First-principles data

HZO (HfZrO4) in Pc, #7, defect pair of the oxygen vacancy and lanthanum incorporated on the hafnium sublattice, polar orthorhombic phase, Hf and Zr in alternate (001) planes, charge +2, spin 1/2, on the O site with 2 Hf and 1 Zr at a mean 2.11 Å, about C1 symmetry, nucleus: O with 2 Hf at 2.14 to 2.20 Å, 1 Zr at 2.28 Å and 1 O at 2.33 Å, with the most spin by r²SCAN on HSE06 geometries (remark: the defect's images may have set the spin's place; in a test radical the isotropic part was over 25% off the all-electron value) -> ¹⁷O A_iso -82.0 MHz, A_dip(¹⁷O) (A∥ = A_iso + 2A_dip) -89.7 MHz
an extra Hf atom in amorphous Ta50N32O18, relaxed from the largest voids, mean over sites by RPBE on r²SCAN geometries (remark: not checked against measurements; a learned potential made the glass) -> insertion energy relative to bulk Hf -0.68 eV
the reaction RhO(hfac)* → Rh(hfac)* + O* on Rh(100), hfac: hexafluoroacetylacetonate by rev-vdW-DF2 (remark: this method missed its lab check) -> intrinsic activation energy of the surface step, from the adsorbed reactant 0.52 eV
Ir(hfac)(CO)2 + H2O → IrH(hfac)(OH)(CO)2 (gas phase, oxidative addition), hfac: hexafluoroacetylacetonate by r²SCAN-D4//ωB97X-D3(BJ) (remark: the same calculation in ωB97M-V missed its lab check on transition metals' reaction enthalpies) -> H(products) − H(reactants) at 298 K 20.0 kJ/mol
amorphous 3:1:2 indium-gallium-zinc oxide, In atom (bonded to 5 O; 3.92 Å from the defect) at an O vacancy holding two H (charge +2; as one H on metal and a hydroxyl; the missing O was bonded to 4 In; nearest metals In at 2.1 Å, In at 2.3 Å, In at 2.3 Å, In at 2.6 Å and Ga at 3.5 Å) by r²SCAN (remark: such values missed their lab check, which had only other elements; a learned potential made the glass) -> ¹¹⁵In nuclear quadrupole coupling constant (C_Q) -191 MHz, quadrupolar asymmetry parameter ηQ 0.60
Cl2 adsorption on GaN(0001) covered by NH2 on 0.75 and NH3 on 0.25 of the top Ga atoms, coverage 0.95 per nm², intact by rev-vdW-DF2//r²SCAN+rVV10 (remark: not checked against measurements; the slab has an unscreened polarization field) -> E_ads (negative for stable adsorption) -0.59 eV
H-Si(110) surface with each top Si atom singly terminated, etch step (*Si)SiF3 → *SiF + SiF2(g) (SiF2 leaving; once the site has reacted with 2 HF), 1.25 nm² cell by transition-state theory on HSE06-D3(BJ)//r²SCAN+rVV10 with a ωB97M-V cluster correction (remark: r2SCAN+rVV10 missed its lab check on barriers; a lower path may exist) -> log10(k/s⁻¹) for barrier crossing at 25 °C -14.8, log10(k/s⁻¹) for barrier crossing at 250 °C -2.6, log10(k/s⁻¹) for barrier crossing at 600 °C 3.9
titanium trialuminide (TiAl3) in I4/mmm, #139, ruthenium diffusion by exchange with a vacancy, starting from Ru on Al's site and a vacancy of Al, whose lowest pair has Ru moved to Ti's site by PBEsol on r²SCAN geometries (remark: not checked against measurements; an upper bound; activation energies built on it missed their lab check) -> in-plane migration barrier, (001) plane 1.51 eV, Em (3D), upper bound 2.12 eV, highest transition-state energy among the impurity hops, referenced to the ground-state impurity–vacancy complex 1.44 eV
bixbyite indium oxide, defect pair of silicon incorporated on the indium sublattice and aluminum incorporated on the indium sublattice, charge +1, C1 symmetry, local vibrational mode: the 6th highest of 8 found about its light atoms, mainly a stretch of O-Al by r²SCAN (remark: the structure may be metastable in r2SCAN; the defect has a further local mode, which wasn't calculated; may lie within the host's longitudinal optical band) -> squared amplitude of the normalised mass-weighted eigenvector on one O atom at a distance of 1.85 Å from the defect Al 0.58, proportion of the vibrational mode's kinetic energy localised on the aluminum of the defect 0.10, squared amplitude of the normalised mass-weighted eigenvector on one O atom at a distance of 1.84 Å from the defect Al 0.08, squared amplitude of the normalised mass-weighted eigenvector on one O atom at a distance of 1.96 Å from the defect Al 0.07
amorphous In-Zn-O with In:Zn = 2:1, In atom (bonded to 5 O at 2.08 to 2.25 Å), defect-free, quenched sample 7 by LAK on r²SCAN geometries (remark: such values missed their lab check, which had only other elements; a learned potential made the glass) -> ¹¹⁵In nuclear quadrupole coupling constant (C_Q) 163 MHz
cubic rocksalt (B1) GaN with calcium and tin substituting 16.7% and 16.7% of the cations, respectively, stress-free, one quasi-random Ga32Ca8Sn8N48 cell by GGA-PBEsol (remark: not checked against measurements) -> a-axis lattice parameter 4.506 Å
hydroxylated m-HfO2(-111) with terminal and bridging OH coverages of 2.3 and 2.3 nm⁻², N atom (in C6H18N3Sn; bonded to 2 C and Sn) of the adsorbed product of the step O-H* + Sn(NMe2)4 → O-Sn(NMe2)3* + HNMe2, coverage 0.76 per nm² by HSE06 ΔSCF on r²SCAN+rVV10 geometries (remark: not checked against measurements; the product may have lower forms) -> N 1s core-level shift relative to N bonded to 2 C and Sn in gas-phase Sn(NMe2)4 -0.43 eV